{"compound": "Rh(acac)3 adsorbed on Si-precovered Rh(111) (15.9 Si/nm²)", "system": "1.57 nm² cell, acac: acetylacetonate", "method": "rev-vdW-DF2", "remark": "this method missed its lab check on clean surfaces; it binds differently on the clean surface", "shift in adsorption energy vs. the clean surface (positive if weaker) [eV]": 1.79}
{"compound": "monoclinic HfO2", "space_group": "P21/c", "system": "vacancy of O, charge -1, spin 1/2, on the O site with 4 Hf at a mean 2.20 Å, about C1 symmetry", "method": "HSE06", "spin population summed over all Hf atoms [electrons]": 0.70, "spin population summed over all O atoms [electrons]": 0.30}
{"compound": "RuO2", "space_group": "P42/mnm", "system": "H bound to the Ru vacancy, H coordination: 1 O, incl. E_f(V_Ru) vs. elemental Ru, H source: H2 gas", "method": "r2SCAN+rVV10 on rescaled r2SCAN geometries", "remark": "not checked against measurements; run without spin, though r2SCAN would give the crystal moments; it has a very soft mode at the vacancy, so its vibrations are rough", "zero-point-corrected dissolution energy (zero-point term from r²SCAN) [eV]": 2.48}
{"compound": "clean RuAl(110)", "system": "surface Ru atom (bonded to 6 Al and 4 Ru, and to P of the adsorbate; 0.1 Å above the adsorbate-free surface's top heavy atom) beside intact adsorbed PH3, adsorbed at a surface density of 1.00 × 10¹⁴ per cm²", "method": "r2SCAN on r2SCAN+rVV10 geometries", "remark": "at best metastable, as a reacted form is lower", "atoms-in-molecules (AIM) charge on Ru in the ground state [e]": -1.74, "Bader charge of Ru with the core hole (hole charge included) [e]": -1.63}
{"compound": "ScAl7N8", "space_group": "Cm", "system": "Fe on Al's site, an ordered alloy, on the 2a site with 4 N neighbours at a mean 1.91 Å", "method": "HSE06", "remark": "less sure for a partly filled d or f shell; the host's gap may be too narrow; this method missed its lab check", "E(1+/0) - E_VBM [eV]": 0.57, "E_CBM - E(1+/0) [eV]": 4.81, "E(0/1-) - E_VBM [eV]": 3.19, "E_CBM - E(0/1-) [eV]": 2.18}
{"compound": "H2O2 adsorbed on unsupported graphene", "system": "intact molecule, surface coverage 0.77 nm^-2", "method": "rev-vdW-DF2//r2SCAN+rVV10", "adsorption energy, negative when adsorption is favourable [eV]": -0.18}
{"compound": "bare TiN(100)", "system": "Si atom (bonded to H and 3 Cl, and to N of the surface) of intact adsorbed SiHCl3, coverage 0.86 per nm²", "method": "r2SCAN+rVV10", "remark": "at best metastable, as a reacted form is lower", "Si–H bond length [Å]": 1.54, "shortest Si–Cl bond [Å]": 2.19, "maximum Si–Cl bond length [Å]": 2.27, "Si(adsorbate)-N(surface) bond distance [Å]": 1.72, "height h above the top non-H atom of the adsorbate-free slab [Å]": 1.9}
{"compound": "the gas-phase dissociative ionization e⁻ + TaCl3 → TaCl2 + Cl⁺ + 2 e⁻", "method": "PBE0-D3(BJ)//ωB97X-D3(BJ)", "remark": "not checked against measurements; a ground state's spin is unsure", "thermodynamic threshold (T = 0 K) [eV]": 17.73}